DFT results

Crystal, Case, Functional, Remark, Result
wurtzite AlN(0001) film sandwiched between two Ir(110) electrodes under short-circuit boundary conditions, "8 cation planes thick, fcc Ir strained to fit the film, abrupt single-domain model", PBEsol on r2SCAN+rVV10 geometries, the same calculation in HSE06 missed its lab check, electron barrier (interface that the polarization points away from) 2.81 eV; electron barrier (interface that the polarization points toward) 2.33 eV; hole barrier (interface that the polarization points away from) 1.40 eV; hole barrier (interface that the polarization points toward) 1.87 eV
[Cu(H2PO2)(H2O)5]+ in water, "octahedral, doublet, ligand bound by 1 O; ligand, in any protonation state: hypophosphite", B3LYP-D4/C-PCM with no outer waters, -, highest harmonic wavenumber 3843 cm-1
a-InGaZnO4 cooled at a rate of 3 × 10¹² K/s, "Zn atom (neighbours O at 1.85, 1.94, 2.06 and 2.08 Å; nearest metal In at 2.98 Å), defect-free, quenched sample 7", LAK ΔSCF on r2SCAN geometries, not checked against measurements; a learned potential made the glass, core-level Zn 2p binding-energy shift (relative to its element's mean in the defect-free film) 0.32 eV
O-vacancy defect near the interface of an amorphous HfO2 film on amorphous In3GaZn2O8, "6.3 Å into the amorphous In3GaZn2O8 from interface 2, total charge 0, reaction: the O vacancy + H2 → 2 H on its cations", r2SCAN+rVV10, one path at one site in one model; may include a change elsewhere in the stack; not checked against measurements, forward barrier 0.68 eV; reverse barrier 1.01 eV; reaction energy (final less initial state) -0.33 eV
amorphous HfO2 with 6.7 OH/nm², "tetrakis(ethylmethylamido)hafnium adsorbed on a full inhibitor layer of butylphosphonic acid (bound by BuPO3H2 + OH* → PC4H10O3* + H2O; 3.3 per nm²), 1.19 nm² cell", transition-state theory on HSE06-D3(BJ)//r2SCAN+rVV10, not checked against measurements; one patch of a glass that a learned potential made; with estimated vibrations, log10 of the rate constant of molecular desorption in s⁻¹ (150 °C) 12.0
YF3 (010), "reaction Y(CH3)2* + F* + Al(CH3)3(g) → Y(CH3)3* + AlF(CH3)2(g) at a top Y atom (originally bonded to 8 F), 1.66 nm² cell", HSE06-D3(BJ)//r2SCAN+rVV10, not checked against measurements, reaction energy of the ligand's uptake 1.61 eV
4H-SiC, "Mg(Si)-H(i), 4H polytype, charge -1, Cs symmetry, local vibrational mode: the 3rd highest of 3, a bend or wag of H across its bond to C, in a phonon gap", DFT-r2SCAN, "its lab check passed, but had no case like this", harmonic wavenumber 704 cm-1
amorphous GaZnO_x (Ga/Zn = 1/2), "Ga atom (bonded to 4 O; 3.49 Å from the defect) at interstitial H (charge -1; as a hydroxyl; nearest metals Ga at 2.4 Å, Zn at 2.5 Å, Zn at 2.5 Å, Zn at 2.6 Å and Zn at 3.0 Å)", DFT-r2SCAN, "not checked against measurements; a learned potential made the glass; it may ionize in a larger cell; metals trap two of the electrons, and in HSE06 such forms are almost never as stable as charge +1; without the cell's charged background, about 0.2 eV higher per unit of positive charge; with the core hole its sign may differ", initial-state Ga 1s binding-energy shift (relative to its element's mean in the defect-free film) 0.08 eV; initial-state Ga 1s binding-energy shift (relative to the same atom without the defect) -0.11 eV
elementary step cyclo[C(CH2CH3)(SiI3)CHCHCHCH]* → cyclo[C(CH2CH3)(SiI2)CHCHCHCH]* + I* on the Ni/Si-terminated NiSi(111) surface, -, rev-vdW-DF2, "this method missed its lab check; the barrier may be too low, as DFT didn't follow the whole path", activation barrier from the adsorbed reactant 0.60 eV; energy of the transition state relative to the gas-phase reactant -1.28 eV
Si, "Bi(Si)-N(i), charge +2, atom: Bi with 4 Si at 2.64 to 2.77 Å, part of the defect", r2SCAN ΔSCF, "such values missed their lab check, which had only other elements; one k-point can split like atoms by about 0.3 eV; the frozen core may make Bi's shifts too large", initial-state part of the Bi 4f shift (relative to Bi on Si's site at charge +1) 0.33 eV
"P42/nmc tetragonal ZrO2, In on 6.25% of cation sites, compensating O vacancies on 1.56% of O sites", "clamped to the polar phase's (111) plane at -2% biaxial strain, in its own lowest orientation, one quasi-random Zr30In2O63 cell", r2SCAN+rVV10, not checked against measurements, mean optical permittivity 5.03
amorphous indium gallium zinc oxide with an atomic ratio of In:Ga:Zn = 2:3:1, "O atom (neighbours Ga at 1.88 Å (which has 4 O), Zn at 1.94 Å (4 O), In at 2.33 Å (5 O); 1.53 Å from the defect) at an O vacancy (charge +2; the missing O was bonded to 2 In, 1 Ga and 1 Zn; nearest metals Ga at 1.7 Å, Zn at 2.1 Å, In at 2.4 Å, In at 2.5 Å and In at 3.5 Å)", HSE06 on r2SCAN geometries, such values missed their lab check; a learned potential made the glass; includes a lasting rearrangement of the glass, quadrupole coupling C_Q of ¹⁷O 4.06 MHz; field-gradient asymmetry η 0.80